Simulation summary

formula & theory & remark & segregation energy from its most stable site in bulk Mo (negative if bound) [eV] \\
\hline
Ti diffusion along the Σ11 (113)[1-10] symmetric tilt grain boundary in bcc Mo & GGA-PBEsol & the same calculation in r2SCAN missed its lab check & -0.20 \\